DFT results

Q: What does HSE06 ΔSCF on r2SCAN geometries give for an In atom (with a share of the trapped electrons; neighbours O at 2.15, 2.15, 2.22 and 2.28 Å; nearest metal Ga at 2.67 Å; 2.69 Å from the defect) at interstitial H (charge -1; as a hydroxyl; nearest metals Ga at 2.4 Å, In at 2.4 Å, In at 2.7 Å, Ga at 2.9 Å and In at 2.9 Å) in a-InGaZnO (In:Ga:Zn = 5:1:3) (remark: not checked against measurements; a learned potential made the glass; the structure isn't a minimum in HSE06; metals trap two of the electrons, and in HSE06 such forms are almost never as stable as charge +1; includes a lasting rearrangement of the glass; without the cell's charged background, about 0.2 eV higher per unit of positive charge)?
A: The core-level In 3d binding-energy shift (relative to its element's mean in the defect-free film) is 0.03 eV.

Task: estimate the ωB97M-V/SMD//B3LYP-D4 result for the aqueous cleavage of the Si-Si bond of SiF-Si at a corner of a ten-atom cage cut from silicon and capped with H, as on a (111) face (a cluster model of silicon) by F⁻ (associative pathway, 3 additional explicit waters, etchant concentration 1 mol/L) (remark: this method missed its lab check; no saddle was found, so a constrained structure stands in for it).
Answer: electronic energy of the second transition state relative to the separated reactants (Si-Si breaks) 1.9 kJ/mol and electronic energy of the third transition state relative to the separated reactants (Si-O forms) 10.9 kJ/mol